Computed values

We ran r²SCAN on ScCu2 (I4/mmm, tetragonal) and found that its energy of formation is -0.2 eV/atom.